A C_{N} center in a sheet of ZrNCl (on 1 of 8 sublattice sites) was studied in HSE06 hybrid DFT (remark: doubtful), where its net spin magnetic moment per cell equals 0.500 μB and its largest single-site spin moment (m_max) equals 0.258 μB.

A Cu_{Mg} center (site 2 of 3) in ordered Mg0.625Zn0.375O in R-3m (x_Cu = 6.67%) was studied in r2SCAN+D3(BJ)-ATM, where its net spin magnetic moment per cell equals 1 μB and its largest single-site spin moment (m_max) equals 0.689 μB.